First-principles data

Compound  Case  Theory  Remark  ⁶⁷Zn NQCC (C_Q) [MHz]
amorphous In-Ga-Zn-O (In:Ga:Zn = 4:2:3)  Zn atom (bonded to 5 O at 1.94 to 2.17 Å), defect-free, quenched sample 5  r2SCAN with semicore states  such values missed their lab check; a learned potential made the glass  -10.5